Compound  Space group  Theory  Result
AgBF₄  Cmcm, #63  PBEsol  modulus of rigidity (Hill average) 6.66 GPa; isotropic Young's modulus in the Voigt–Reuss–Hill (VRH) scheme 18.66 GPa; νH 0.402; speed of sound (longitudinal, polycrystalline) 3.188 km/s; polycrystalline transverse sound velocity 1.291 km/s
HfNi2P2  P-3m1  PBEsol  modulus of rigidity (Hill average) 70.58 GPa; isotropic Young's modulus in the Voigt–Reuss–Hill (VRH) scheme 187.4 GPa; C11 274.0 GPa; C12 115.0 GPa; C13 144.7 GPa; C33 275.9 GPa
Sc₂H₂IBr₃  P3m1, #156  PET-MAD-S 1.6+D3(BJ) (machine-learned potential)  modulus of rigidity (Hill average) 22.20 GPa; isotropic Young's modulus in the Voigt–Reuss–Hill (VRH) scheme 54.95 GPa; C11 120.9 GPa; C12 32.47 GPa; C13 6.39 GPa; C33 38.71 GPa
Ta-Cu-Pd-Al compound Ta₂CuPdAl₂  C2/m, #12  PBEsol  modulus of rigidity (Hill average) 105.7 GPa; isotropic Young's modulus in the Voigt–Reuss–Hill (VRH) scheme 267.8 GPa; νH 0.266; speed of sound (longitudinal, polycrystalline) 5.491 km/s; polycrystalline transverse sound velocity 3.098 km/s; elastic Debye temperature θD 418.6 K